Computed values

Formula  Symmetry  System  Functional  Result
tetragonal WSi2  I4/mmm  (101) facet  DFT (r2SCAN)  adsorption energy of intact CO2 (r²SCAN) -0.54 eV
HgAs2O6  P-31m  -  DFT (r2SCAN)  formation energy from the elements -1.1 eV/atom
LaGe3  Cmcm  -  DFT (r2SCAN)  magnetization M 0.0 μB per atom
Zr4GaC3  P63/mmc  -  DFT (r2SCAN)  crystal density 6.48 g/cm³; E_compound − E_competing phases -3 meV atom⁻¹; atomisation energy per atom 7.00 eV/atom; N(EF) 0.18 per eV per atom